Crystal, Symmetry, Functional, V/N [Å³/atom]
Cs₂KYNb₂O₈, P3m1, SevenNet-l3i5 (machine-learned potential), 20.6